First-principles data

gaseous [Mg(iBu)2]2 by PBE0-D3(BJ) => shortest Mg-C bond length (center to ligand) 2.100 Å, longest center-to-ligand Mg-C distance 2.276 Å, q_IAO of the central Mg 1.43 e, Bader charge of the central Mg atom 1.62 e, central atom–central atom distance 2.710 Å
gaseous Mg(EtCp)⁺, singlet, cation of: (ethylcyclopentadienyl)magnesium by ωB97X-D3(BJ) => center-to-ligand d_min(Mg–C) 2.191 Å, longest center-to-ligand Mg–C distance 2.244 Å